Calculated properties

Crystal; Symmetry; Case; Theory; Computed band gap [eV]; measured
tetragonal CdO; I4/m; ε_[100] = +1.2%, uniaxial; DFT-HSE06; 1.60; CdO (Fm-3m): optical gap 2.3 eV (undoped)
cubic CuNi; Pm-3m; -; DFT-PBEsol; 0.00; -
trigonal As2CaZn2; P-3m1; -; DFT (LDA); 0.36; -
Na2LiAu3C6; R32; -; DD-RSH-CAM; 3.59; -
monoclinic Bi3La3SeTe2Y3; Cm; -; r²SCAN+SOC; 0.00; -
Ag2InBS4; I-4; +1% biaxial strain in the (001) plane; QSGW; 2.69; -
triclinic In2S2Se2Zn; P1; -; HLE17; 1.89; -
trigonal C4GeMoW2; P3m1; lattice fixed to that of W2MoSiC4; DFT-HSE06; 0.00; -